We ran r²SCAN shifted to the HSE06 gap on Al3Sc3C2O5 [P63/mmc] and found that its real part of the refractive index at 589 nm with the electric field perpendicular to c is 2.65 and its refractive index for 589 nm light polarised parallel to the c-axis is 2.50. When PrBi2O4Br [P4/mmm] is calculated with r²SCAN shifted to the HSE06 gap, the real part of the refractive index at 589 nm with the electric field perpendicular to c is 2.43 and the refractive index for 589 nm light polarised parallel to the c-axis is 2.29. When V2Cr4O9 [P-3c1] is calculated with r²SCAN+U shifted to the HSE06 gap, the real part of the refractive index at 589 nm with the electric field perpendicular to c is 2.38 and the refractive index for 589 nm light polarised parallel to the c-axis is 2.41. When SrK2Br2Cl2 [C2/m] is calculated with r²SCAN+rVV10 shifted to the HSE06 gap, the RI at 589 nm (vibration direction 3° from a) is 1.68, the RI at 589 nm (along b) is 1.68 and the n(589 nm) nearly ⊥ ab is 1.71.